DFT results

* As₃PTa₂ in Cm, Nᵢ⁰ center, cell size N_atoms = 36: GGA-PBEsol largest shift of a host atom 0.391 Å